Simulation summary

Q: What does r2SCAN meta-GGA give for Y₃Zn₂Ga in #123?
A: The bulk resistivity times mean free path along the axis where the product is largest is 19.5 ×10⁻¹⁶ Ω m².

Task: estimate the r2SCAN meta-GGA result for Rh₆PdPt₂ in #136.
Answer: bulk resistivity times mean free path along the axis where the product is largest 5.39 ×10⁻¹⁶ Ω m² and spin polarization P of the electric current -1 %

Task: estimate the r2SCAN+rVV10 result for Na₃Pa₂NpSe₆ in #12.
Answer: bulk resistivity times mean free path along the axis where the product is largest 377 ×10⁻¹⁶ Ω m² and spin polarization P of the electric current 100 %

Task: estimate the r2SCAN meta-GGA result for HfTiCSe in #186.
Answer: bulk resistivity times mean free path along the axis where the product is largest 46.4 ×10⁻¹⁶ Ω m²

Q: What does r2SCAN meta-GGA give for Pt₂MnAl in #139?
A: The bulk resistivity times mean free path along the axis where the product is largest is 46.5 ×10⁻¹⁶ Ω m².

Task: estimate the r2SCAN meta-GGA result for CaY3Si8 in P-4m2.
Answer: bulk resistivity times mean free path along the axis where the product is largest 27.9 ×10⁻¹⁶ Ω m²

Q: What does r2SCAN meta-GGA give for La₂Pt₄Ga₃Sb in #115?
A: The bulk resistivity times mean free path along the axis where the product is largest is 74.1 ×10⁻¹⁶ Ω m².

Task: estimate the r2SCAN meta-GGA result for Pd₅TeSe₈ in #8.
Answer: bulk resistivity times mean free path along the axis where the product is largest 64.6 ×10⁻¹⁶ Ω m²

Task: estimate the r2SCAN meta-GGA result for Nb₃AlN in #63.
Answer: bulk resistivity times mean free path along the axis where the product is largest 21.5 ×10⁻¹⁶ Ω m²

Q: What does r2SCAN meta-GGA give for Cu2MnS3 in Fdd2?
A: The bulk resistivity times mean free path along the axis where the product is largest is 18.2 ×10⁻¹⁶ Ω m² and the spin polarization P of the electric current is 100 %.

Q: What does r2SCAN meta-GGA give for Tm₂Ni₃B₆ in #65?
A: The bulk resistivity times mean free path along the axis where the product is largest is 24.0 ×10⁻¹⁶ Ω m² and the spin polarization P of the electric current is 7 %.

Q: What does r2SCAN meta-GGA give for Sr3Rh4Zn2 in C2/m?
A: The bulk resistivity times mean free path along the axis where the product is largest is 62.9 ×10⁻¹⁶ Ω m² and the spin polarization P of the electric current is -6 %.

Q: What does r2SCAN meta-GGA give for Mg₄TiIn₅ in #123?
A: The bulk resistivity times mean free path along the axis where the product is largest is 24.9 ×10⁻¹⁶ Ω m².

Q: What does r2SCAN meta-GGA give for LaMnGa4 in Pmma?
A: The bulk resistivity times mean free path along the axis where the product is largest is 43.0 ×10⁻¹⁶ Ω m².

Task: estimate the r2SCAN meta-GGA result for La₂Ru₂B₂C in #12.
Answer: bulk resistivity times mean free path along the axis where the product is largest 47.4 ×10⁻¹⁶ Ω m²

Task: estimate the r2SCAN meta-GGA result for Hf3Rh2Sn3 in P-62m.
Answer: bulk resistivity times mean free path along the axis where the product is largest 23.9 ×10⁻¹⁶ Ω m²

Task: estimate the r2SCAN meta-GGA result for Zr₃Mn₂Ag in #123.
Answer: bulk resistivity times mean free path along the axis where the product is largest 15.1 ×10⁻¹⁶ Ω m² and spin polarization P of the electric current 29 %

Task: estimate the r2SCAN meta-GGA result for Zr₂Ir in #62.
Answer: bulk resistivity times mean free path along the axis where the product is largest 24.6 ×10⁻¹⁶ Ω m²

Task: estimate the r2SCAN meta-GGA result for Ba₂AuGe₃ in #69.
Answer: bulk resistivity times mean free path along the axis where the product is largest 165 ×10⁻¹⁶ Ω m²

Task: estimate the r2SCAN+U result for CoCr₃(PO₄)₆ in #1.
Answer: bulk resistivity times mean free path along the axis where the product is largest 344 ×10⁻¹⁶ Ω m² and spin polarization P of the electric current 100 %

Task: estimate the r2SCAN meta-GGA result for Cu5Au6Ga in P2/m.
Answer: bulk resistivity times mean free path along the axis where the product is largest 9.99 ×10⁻¹⁶ Ω m²

Task: estimate the r2SCAN meta-GGA result for Ba4YZn5 in P4/mmm.
Answer: bulk resistivity times mean free path along the axis where the product is largest 35.1 ×10⁻¹⁶ Ω m²

Q: What does r2SCAN meta-GGA give for LaRh₆Ge₄ in #187?
A: The bulk resistivity times mean free path along the axis where the product is largest is 25.5 ×10⁻¹⁶ Ω m².

Task: estimate the r2SCAN meta-GGA result for Sr₃AgIn in #63.
Answer: bulk resistivity times mean free path along the axis where the product is largest 31.4 ×10⁻¹⁶ Ω m²